vdW-DF-C09 predicts that Zr4NbC4 in I4/m has a volume of 13.8 Å³/atom.